DFT results

a freestanding Hf₀.₅Zr₀.₅O₂ membrane with (111) faces and 2 cation layers, derived from the monoclinic P21/c polymorph (alternately stacked Hf and Zr planes, 2 F replacing one O at a coverage of 4 substitution(s) per 49 Å² cell on each face) was studied in PBEsol on r2SCAN+rVV10 geometries (remark: not checked against measurements; it may have no barrier to the lower form; only metastable), where its γ_surf (mean of both faces, relative to the crystal and free HF and H2O at 0 K) equals -0.67 J m-2, its energy measured from bulk monoclinic (P21/c) and reservoirs of free HF and H₂O at 0 K equals -509.3 meV per cation, its ΔE_rxn per O exchanged for 2 F (clean-slab reference, HF consumed, H₂O formed, negative if favored) equals -1.512 eV and its size of the vacuum-level shift from one face to the other equals 0.04 eV.

Within ωB97X-D3(BJ), the transition state of the gas-phase ligand metathesis of WCl₆ with Si₂H₆ yielding WHCl₅ and SiH₃SiH₂Cl (along the singlet reaction coordinate) is found to have an interatomic distance R(Si-Cl) of the incipient bond of 2.62 Å and a MBO of the forming Si–Cl bond of 0.32.

the gas-phase electron-impact dissociative ionization e + MoClI → MoI⁺ + Cl + 2e was studied in CCSD(T)//ωB97X-D3(BJ) (remark: not checked against measurements), where its reaction threshold energy from thermochemistry at 0 K equals 11.60 eV.

Within LC-ωPBE-D3(BJ)/SMD//B3LYP-D4, the hydrolysis of the Si-Si bond in Si(OH)₃-SiH₃ (a cluster model of silicon) in aqueous solution (1 further explicit water, in pure water, associative path) (remark: this method missed its lab check; in ωB97M-V/SMD it lies below a neighboring minimum, so is no barrier from that side) is found to have a first transition-state free energy referenced to the reactants at infinite separation (silicon–oxygen bond formation, 25 °C) of 70.6 kJ/mol.

the reaction WO(Cp)* → W(Cp)* + O* on W(110) was studied in r2SCAN+rVV10//rev-vdW-DF2 (remark: this method puts whole depositions too far uphill), where its ΔE_rxn (species adsorbed separately) equals -0.24 eV.

Within r2SCAN+rVV10, Zr-doped SrTiO₃ perovskite (6 Zr replacing Ti per 8 f.u.) (SQS, no configurational averaging, zero stress, space group: P21) (remark: not checked against measurements) is found to have a maximum displacement d_max of O from its ideal site of 0.55 Å.

Within optB88-vdW//rev-vdW-DF2, the dissociation of adsorbed CF₂O into adsorbed CF₂ and O on Rh(111) (remark: not checked against measurements) is found to have a ΔE_rxn (species adsorbed separately) of -0.08 eV.

Mg on Co's site next to a vacancy of Co in fluorite-type CoSi2 (Fm-3m) (in the lowest form on its migration path) was studied in DFT (r2SCAN) (remark: not checked against measurements), where its V_rel equals 9.3 Å^3.

Within vdW-DF2, Hf(MeCp)2Me(OMe) adsorbed on Mo(110), with half a layer of O in threefold hollows (2×1) (molecular adsorbate, areal density 0.55 nm⁻²) (remark: not checked against measurements; at best metastable, as a reacted form is lower in r2SCAN+rVV10) is found to have an E_slab+ads − E_slab − E_ads,free of -0.96 eV.

Within HISS, Os_Hf in monoclinic HfO₂ (overall spin moment 1 μB when the defect charge is -3, 0 μB when it is -4, metastable arrangement when it is -3) (remark: one charge is never the lowest (negative U)) is found to have a ΔQ (-3/-4) of 2.39 amu^½ Å and a maximum ionic displacement between the -3 and -4 charge states of 0.14 Å.

a free-standing (100) film of 8 cation layers cut from rock salt (Fm-3m) MgO (2×2 cell, with 1 NH3 taken up on each face per 35 Å² cell) was studied in r2SCAN+rVV10 (remark: not checked against measurements), where its cation layer 1–2 spacing (surface layer = 1, avg. of both sides) equals 2.078 Å, its cation layer 2–3 spacing (surface layer = 1, avg. of both sides) equals 2.100 Å, its cation layer 3–4 spacing (surface layer = 1, avg. of both sides) equals 2.095 Å and its cation layer 4–5 spacing (surface layer = 1, avg. of both sides) equals 2.096 Å.

Within r2SCAN+rVV10, SiMe3Cl adsorbed on fluorinated α-Al2O3(0001), with 15.3 bridging F per nm² (molecular adsorbate, areal density 0.73 nm⁻²) is found to have a nearest nonbonded approach of adsorbate Cl to surface Al of 3.78 Å.

Within scalar-relativistic r2SCAN, an isolated neutral Si–Tc atom pair (lowest-energy state found, ratio of the interatomic potential to the unscreened nuclear repulsion) (remark: not checked against measurements) is found to have a screening function of the repulsive pair potential at 0.2 Å of 0.252, a screening function of the repulsive pair potential at 0.25 Å of 0.193, a screening function of the repulsive pair potential at 0.3 Å of 0.152, a screening function of the repulsive pair potential at 0.35 Å of 0.123, a screening function of the repulsive pair potential at 0.4 Å of 0.101 and a screening function of the repulsive pair potential at 0.45 Å of 0.0814.

An O atom (bonded to 2 Al at 1.78 to 1.96 Å and 1 Ga at 1.94 Å; 1.1 Å into the amorphous Al2O3 from the interface at the Ga face (0001) of Al0.25Ga0.75N) in a stack of Al₂O₃ on (0001)-oriented Al₀.₂₅Ga₀.₇₅N was studied in hybrid DFT (HSE06) (remark: one small model of the interface; the glass has partly ordered), where its O IAO charge (ground state) equals -0.82 e.

a 5-layer stack of WS2 in AbA CaC BcB AbA BaB stacking (sites lettered from the bottom, anions in capitals) was studied in r2SCAN+rVV10 (remark: not checked against measurements), where its energy of the valence band top at the Gamma point measured from the vacuum level above equals -5.244 eV, its proportion of the valence-band-edge state localised in layer 1 from the bottom equals 15 %, its proportion of the valence-band-edge state localised in layer 2 from the bottom equals 42 %, its proportion of the valence-band-edge state localised in layer 3 from the bottom equals 31 %, its proportion of the valence-band-edge state localised in layer 4 from the bottom equals 10 % and its proportion of the valence-band-edge state localised in layer 5 from the bottom equals 1 %.

an isolated pair of neutral Se and Hf atoms (lowest electronic state found, positive if the Hf end is positive) was studied in scalar-relativistic r2SCAN, where its dipole moment at a separation of 0.8 Å equals 2.29 D, its dipole moment at a separation of 0.9 Å equals -0.58 D, its dipole moment at a separation of 1 Å equals -0.19 D, its dipole moment at a separation of 1.1 Å equals -1.84 D, its dipole moment at a separation of 1.2 Å equals -1.95 D and its dipole moment at a separation of 1.3 Å equals -0.68 D.

interstitial H near the interface of GeO2 on Ge(001) (0.8 Å into the amorphous GeO2 from interface 1, bonded to 1 O at charge +1, bonded to 1 O at charge -1) was studied in DFT (r2SCAN) (remark: one site in one model; one charge is only metastable; includes a wider rearrangement of the stack; the H stays a proton, with its electrons on the stack's own atoms; the same calculation in HSE06 missed its lab check), where its thermodynamic transition level ε(+1/-1) relative to the Ge valence band maximum equals 0.33 eV.

Ni_Ga in hexagonal GaN (charge 0, spin 3/2, about C3v symmetry, nucleus: N with 4 Ga at 1.95 to 1.96 Å, 4.9 Å from the atom with the most spin, mean of 6 alike) was studied in r2SCAN on HSE06 geometries, where its ¹⁴N nuclear quadrupole coupling constant equals -0.07 MHz and its spin density integrated over the atom's Voronoi cell equals 0.014 electrons.

Within CCSD(T)//ωB97X-D3(BJ), the gas-phase dissociative electron attachment e⁻ + SnH(NMe2) → SnH⁻ + NMe2 (remark: not checked against measurements) is found to have a reaction threshold energy from thermochemistry at 0 K of 1.61 eV.

the gas-phase dissociative electron attachment e⁻ + Mo(MeCp)(CO)(NO) → Mo(MeCp)(NO)⁻ + CO was studied in r2SCAN-D4//ωB97X-D3(BJ) (remark: not checked against measurements; the double hybrid and the other functionals disagree), where its reaction threshold energy from thermochemistry at 0 K equals 1.08 eV.

SnTaS₂ (P6₃/mmc, No. 194) (geometry optimized at the r²SCAN level) was studied in r2SCAN with spin–orbit coupling + Boltzmann transport with a constant mean free path (remark: the same calculation in r2SCAN missed its lab check; may not be converged; so anisotropic that a polycrystal's value can lie far from the mean), where its initial slope dρ_H/dB of the ordinary Hall resistivity for B ∥ a at 295 K (negative if electron-like) equals 5.86 ×10⁻¹⁰ m³/C, its low-field ordinary Hall coeff. (295 K, B ∥ c, n-type negative) equals 4.49 ×10⁻¹⁰ m³/C and its ordinary ⟨RH⟩ (295 K, B → 0, orientation average) equals 5.40 ×10⁻¹⁰ m³/C.

the gas-phase dissociative electron attachment e⁻ + EtCpH → C5H5⁻ (SMILES [C]1=CC=CC1) + C2H5 (parent molecule: 1-ethylcyclopentadiene) was studied in r2SCAN-D4//ωB97X-D3(BJ) (remark: not checked against measurements), where its reaction threshold energy from thermochemistry at 0 K equals 3.11 eV.

Within DFT (r2SCAN), an In atom (bonded to 6 O; 2.44 Å from the defect) at interstitial H (charge -1; as a hydroxyl; nearest metals In at 2.4 Å, In at 2.5 Å, Ga at 2.9 Å, Ga at 2.9 Å and In at 3.1 Å) in amorphous mixed oxide of indium, gallium and zinc in the atomic proportions 4:2:3 (remark: not checked against measurements; a learned potential made the glass; it may ionize in a larger cell; metals trap two of the electrons, and in HSE06 such forms are almost never as stable as charge +1; includes a lasting rearrangement of the glass; without the cell's charged background, about 0.2 eV higher per unit of positive charge; with the core hole its sign may differ) is found to have an initial-state In 1s core-level binding energy shift relative to the In average in the defect-free film of -0.21 eV and an initial-state In 1s core-level shift (CLS) from the same atom's binding energy in the pristine structure of -0.43 eV.

Within HSE06-D3(BJ)//r2SCAN+rVV10, the reaction [C2H3O2]* + Zr(NMe2)4 → NMe2* + [C2H3O2]Zr(NMe2)3* (Zr(NMe2)4 = tetrakis(dimethylamido)zirconium) at a full inhibitor layer of acetic acid (bound by AcOH + OH* → C2H3O2* + H2O; 4.5 per nm²), less one molecule per cell, on hydroxylated m-ZrO₂(-111) with 4.5 × 10¹⁴ bridging OH/cm² (simulation cell cross-section 1.33 nm²) (remark: not checked against measurements; from a constrained structure, not a true saddle; the constraint may raise the top) is found to have an energy of the transition state with respect to the separated reactants of 0.04 eV and an ETS − EIS, with the adsorbed state as initial state (IS) of 1.17 eV.